{"compound": "rhombohedral Ba2SrIn3Sn3H3", "space_group": "R3", "method": "DFT (PBEsol)", "remark": "doubtful", "electron effective mass [m₀]": 0.25}
{"compound": "cubic ordered Mg0.25Cd0.75Se", "space_group": "P-43m", "method": "HSE06 hybrid DFT", "electron effective mass [m₀]": 0.14}
{"compound": "MgCdTe2", "space_group": "Cm", "method": "sX-LDA", "electron effective mass [m₀]": 0.13}
{"compound": "Pb5SSe2Te2", "space_group": "I4mm", "method": "GAM", "electron effective mass [m₀]": 0.67}
{"compound": "monoclinic W2MoS4Te2", "space_group": "Cm", "method": "rev-vdW-DF2", "electron effective mass [m₀]": 0.64}
{"compound": "monoclinic InAlTe3", "space_group": "Cc", "method": "N12-SX", "electron effective mass [m₀]": 0.26}
{"compound": "tetragonal Rb2PdBr4Cl2", "space_group": "I4/mmm", "method": "r2SCAN meta-GGA", "electron effective mass [m₀]": 0.55}
{"compound": "orthorhombic Ag2Zn4AlGaO8", "space_group": "Amm2", "method": "LAK", "electron effective mass [m₀]": 0.25}